| Compound | Case | Method | Remark | Result |
|---|---|---|---|---|
| sublimation Al6(C3H7N)6H6(s) → Al6(C3H7N)6H6(g) (C3H7N has SMILES CC(C)[N-2]) | molecular crystal, space group P-1, 4 formula units per primitive cell | rev-vdW-DF2 | this method missed its lab check on differences between like compounds; this functional's sublimation energies depend on the pseudopotentials | electronic sublimation energy (no vibrational corrections) 150.0 kJ/mol; enthalpy of sublimation at 298 K, estimated as the static sublimation energy minus 2RT 145.0 kJ/mol; ΔE (crystal → unrelaxed gas-phase molecules) 154.4 kJ/mol; molecular relaxation energy (gas-phase minimum minus isolated molecule at its crystal geometry) -4.4 kJ/mol |
| sublimation Rh2(C8H10F3N2)4(s) → Rh2(C8H10F3N2)4(g) (C8H10F3N2 has SMILES CC(C)(C)c1cc(C(F)(F)F)[n-]n1) | molecular crystal, space group I41/a, 2 formula units per primitive cell, an ordered model of a disordered crystal | rev-vdW-DF2 | this method missed its lab check on differences between like compounds; this functional's sublimation energies depend on the pseudopotentials | electronic sublimation energy (no vibrational corrections) 185.2 kJ/mol; enthalpy of sublimation at 298 K, estimated as the static sublimation energy minus 2RT 180.2 kJ/mol; ΔE (crystal → unrelaxed gas-phase molecules) 190.2 kJ/mol; molecular relaxation energy (gas-phase minimum minus isolated molecule at its crystal geometry) -5.1 kJ/mol |
| solid Co(C6H10)(C5H5) (C6H10 has SMILES C=C(C)C(=C)C) | molecular crystal, space group P21/c, 4 formula units per primitive cell | r²SCAN+rVV10//rev-vdW-DF2 | the same calculation in rev-vdW-DF2 missed its lab check on differences between like compounds | electronic sublimation energy (no vibrational corrections) 93.8 kJ/mol; enthalpy change on sublimation at 298 K 87.7 kJ/mol |
| solid Hf(C8H14NO2)2(OiPr)2 (C8H14NO2 has SMILES CCN(CC)C(=O)C=C(C)[O-]) | molecular crystal, space group P21/c, 4 formula units per primitive cell, hypothetical packing copied from the Zr analogue | PBE0-D4//rev-vdW-DF2 | the same calculation in rev-vdW-DF2 missed its lab check on differences between like compounds | electronic sublimation energy (no vibrational corrections) 149.3 kJ/mol; enthalpy of sublimation at 298 K, estimated as the static sublimation energy minus 2RT 144.3 kJ/mol; D4 vdW part of the vibrationless sublimation energy 155.7 kJ/mol |
| solid Zn(tmeda)(C4H7)2 (C4H7 has SMILES [CH-]=C(C)C) | molecular crystal, space group P21/c, 4 formula units per primitive cell | PBE0-D4//rev-vdW-DF2 | the same calculation in rev-vdW-DF2 missed its lab check on differences between like compounds | electronic sublimation energy (no vibrational corrections) 104.9 kJ/mol; enthalpy of sublimation at 298 K, estimated as the static sublimation energy minus 2RT 99.9 kJ/mol; D4 vdW part of the vibrationless sublimation energy 108.9 kJ/mol |
| sublimation Cu2(iPr-guan)2(s) → Cu2(iPr-guan)2(g) | molecular crystal, space group C2221, 2 formula units per primitive cell | r²SCAN-D4//rev-vdW-DF2 | the same calculation in rev-vdW-DF2 missed its lab check on differences between like compounds | electronic sublimation energy (no vibrational corrections) 119.3 kJ/mol; enthalpy change on sublimation at 298 K 115.7 kJ/mol; D4 vdW part of the vibrationless sublimation energy 86.9 kJ/mol |
| sublimation of solid Nb₄Cl₁₆F₄ to gaseous Nb₄Cl₁₆F₄ | molecular crystal, space group P-1, 1 formula unit per primitive cell | rev-vdW-DF2 | this method missed its lab check on differences between like compounds; this functional's sublimation energies depend on the pseudopotentials | electronic sublimation energy (no vibrational corrections) 159.0 kJ/mol; enthalpy change on sublimation at 298 K 154.1 kJ/mol; ΔE (crystal → unrelaxed gas-phase molecules) 160.3 kJ/mol; molecular relaxation energy (gas-phase minimum minus isolated molecule at its crystal geometry) -1.2 kJ/mol |
| sublimation 1/4 Zn4(OCH2tBu)4(Et)4(s) → ZnC7H16O(g) | molecular crystal, space group P42/n, 2 formula units per primitive cell | r²SCAN+rVV10//rev-vdW-DF2 | the same calculation in rev-vdW-DF2 missed its lab check on differences between like compounds | electronic sublimation energy (no vibrational corrections) 171.3 kJ/mol; enthalpy change on sublimation at 298 K 166.7 kJ/mol |
| solid Ru(C12H12) (C12H12 has SMILES c1c[cH-]c(CCc2ccc[cH-]2)c1) | molecular crystal, space group Pbca, 8 formula units per primitive cell, hypothetical packing copied from the Fe analogue | rev-vdW-DF2 | this method missed its lab check on differences between like compounds; this functional's sublimation energies depend on the pseudopotentials | electronic sublimation energy (no vibrational corrections) 92.6 kJ/mol; enthalpy of sublimation at 298 K, estimated as the static sublimation energy minus 2RT 87.7 kJ/mol; ΔE (crystal → unrelaxed gas-phase molecules) 94.3 kJ/mol; molecular relaxation energy (gas-phase minimum minus isolated molecule at its crystal geometry) -1.6 kJ/mol |
| sublimation 1/2 Zn2(C6H10NS2)4(s) → ZnC12H20N2S4(g) (C6H10NS2 has SMILES S=C([S-])N1CCCCC1) | molecular crystal, space group P-1, 1 formula unit per primitive cell | r²SCAN-D4//rev-vdW-DF2 | the same calculation in rev-vdW-DF2 missed its lab check on differences between like compounds | electronic sublimation energy (no vibrational corrections) 156.0 kJ/mol; enthalpy of sublimation at 298 K, estimated as the static sublimation energy minus 2RT 151.0 kJ/mol |
| solid Mn(SiCl3)(CO)5 | molecular crystal, space group P21/c, 8 formula units per primitive cell | r²SCAN+rVV10//rev-vdW-DF2 | the same calculation in rev-vdW-DF2 missed its lab check on differences between like compounds | electronic sublimation energy (no vibrational corrections) 97.3 kJ/mol; enthalpy change on sublimation at 298 K 91.3 kJ/mol |
| sublimation 1/3 Sn3(Me)6S3(s) → SnC2H6S(g) | molecular crystal, space group P21/c, 8 formula units per primitive cell | r²SCAN-D4//rev-vdW-DF2 | the same calculation in rev-vdW-DF2 missed its lab check on differences between like compounds | electronic sublimation energy (no vibrational corrections) 216.6 kJ/mol; enthalpy of sublimation at 298 K, estimated as the static sublimation energy minus 2RT 211.7 kJ/mol |